DFT results

Compound, Space group, Functional, Result
Ba4CaMnSi8B4O28, Fmm2, PBE0, calculated lowest direct bandgap 6.06 eV; D_calc 3.71 g cm⁻³; decomposition energy (negative if stable) -4 meV atom⁻¹
Sc₂TeO₆ (scandium tellurate), "P321, #150", HSE, calculated lowest direct bandgap 5.09 eV
NbSiO4, I41/a, HSE, calculated lowest direct bandgap 3.08 eV; calculated Eg (with SOC) 2.94 eV
Ba₂CuScO₄, "P4/mmm, #123", HSE, calculated lowest direct bandgap 3.53 eV
KSrBiHfO₆, "F4̄3m, #216", HSE, calculated lowest direct bandgap 3.47 eV; D_calc 7.21 g cm⁻³; decomposition energy (negative if stable) 33 meV atom⁻¹
Yb3Al5O12, Ia-3d, HSE, calculated lowest direct bandgap 5.05 eV
LiGeTaO₅, "C2/c, #15", HSE, calculated lowest direct bandgap 5.50 eV; calculated Eg (with SOC) 5.45 eV
alpha-quartz beryllium fluoride, "P3₁21, #152", HSE, calculated lowest direct bandgap 11.05 eV